Calculated properties

With PBEsol+D3, we obtain for Li₃NaH₄Se₄ [C2, No. 5] (remark: doubtful: it includes the strain energy of another functional's geometry) an energy of mixing from LiHSe and NaHSe in the Cc structure of -1.038 meV/atom.